| Formula | Space group | Case | Functional | Remark | Result |
|---|---|---|---|---|---|
| CaZr$_{0.875}$Sn$_{0.125}$O$_3$ | No. 62 | configurationally random alloy | r2SCAN | - | E$_{mix}$ -1.5 meV per atom; alloy interaction parameter -0.070 eV per shared site; density 4.73 g/cm3; relative excess volume V^E/V$_{Vegard}$ 0.0 % |
| CsCl-type RuSi | - | isolated Ge solute atom | r2SCAN | it replaces Si | ΔH$_{sol}$ at saturation 0.25 eV; solute misfit volume 2.6 Å³ per solute atom |
| AlZn$_2$CuS$_4$ (101) | No. 121 | outermost layer a half layer of Cu, subsurface S, from the bulk band edges | r2SCAN | - | valence band maximum below the vacuum level 5.66 eV |
| PuIBr | No. 12 | - | r²SCAN+rVV10 | - | exfoliation energy 13.6 meV Å⁻²; exfoliation energy E$_{exf}$ 66 meV per atom; single-layer electronic density of states at the Fermi energy 0.65 per eV per atom; work function of the layer 4.00 eV |
| 6H-Ru$_2$InBa$_3$O$_9$ | - | neutral vacant barium site, 4f (1/3, 2/3, z) with z = 0.09, Ba-rich chemical potentials | r2SCAN | - | defect formation energy 6.58 eV |
| Dy2RuB6(041) slab | Pbam, No. 55 | B termination above 2 B | r2SCAN | - | azimuthally averaged tensile surface stress 2.7 N/m |
| Tb3Cu3Sb4 | I-43d | Cu vacancy, in the growth that favours it most | r²SCAN with HSE06 band edges | - | formation energy (E$_F$ = E$_g$/2) 0.35 eV |
| Pb$_2$O$_3$ | No. 14 | carbon atom occupying an oxygen lattice site, Wyckoff position 4e at (0.06, 0.07, 0.36), chemical potentials fixed by the host's decomposition products | r²SCAN with HSE06 band edges | further charges may be stable | formation energy (E$_F$ = E$_g$/2) 9.30 eV |
| Zn$_2$PdCa$_2$ (001) | No. 71 | outermost layer Ca, subsurface PdZn$_2$ | r2SCAN | - | azimuthally averaged tensile surface stress 0.7 N/m |
| BiSb$_3$Te$_6$ | No. 8 | fluorine atom occupying a tellurium lattice site, 2a position with (x, y, z) = (0.41, 0, 0.8) | r²SCAN+rVV10 with HSE06 band edges | further charges may be stable | (+/3-) CTL above the VBM 0.38 eV; (+/3-) CTL below the CBM 0.14 eV |
| Mn$_3$Pr$_2$Sb$_4$S$_{12}$ (01$\bar{1}$) | No. 2 | outermost layer S, subsurface S, from the bulk band edges | r2SCAN | 4f levels left out | conduction band minimum below the vacuum level 3.92 eV |
| tsumoite (BiTe) | - | (0001)-oriented surface, outermost layer Te, subsurface Bi, Te, Bi, Te and Bi | r²SCAN+rVV10 | - | cleavage energy E$_{cl}$ 19.1 meV Å⁻²; azimuthally averaged tensile surface stress 0.2 N/m |
| HfFeSbO$_6$ (100) | No. 102 | outermost layer 3 O, subsurface FeHfSb | r²SCAN+U | - | occupied surface-state energy relative to the VBM 0.37 eV; azimuthally averaged tensile surface stress 0.9 N/m |
| rock-salt PbSe | No. 225 | fluorine atom occupying a selenium lattice site | DD-RSH-CAM | further charges may be stable | (+/0) CTL above the VBM 0.53 eV; donor ionization energy (+/0) 0.00 eV |
| AlVMn$_2$ | No. 225 | paired Al-on-V and V-on-Al antisites, charge: 0 | r2SCAN | - | E$_f$ (close antisite pair) 0.29 eV |
| BiIn$_2$Sb (101) | No. 122 | outermost layer Bi, subsurface In | r²SCAN+rVV10 | - | vacuum work function 4.41 eV |